DFT results

Formula & Space group & Case & Theory & Result \\
\hline
Ta₂AlC MAX phase & - & (20-21) face & r2SCAN & γ_surf 2.41 J/m² \\
orthorhombic Ba₂GaSbS₅ & Pnma, no. 62 & - & r²SCAN+rVV10 & atomic volume 26.8 Å³/atom \\